DFT results

tetragonal Ga2GeSb (I4/mmm)
functional: r2SCAN+rVV10
cell volume per atom: 21.4 A^3/atom

trigonal Fe3CoMgKO8 (P3)
functional: HSE06 hybrid DFT
cell volume per atom: 12.4 A^3/atom

Ca2Bi2(PO4)3Cl (P1)
functional: r2SCAN+rVV10
cell volume per atom: 14.0 A^3/atom

trigonal LiK2Sb3O9 (P-3)
functional: r2SCAN meta-GGA
cell volume per atom: 14.5 A^3/atom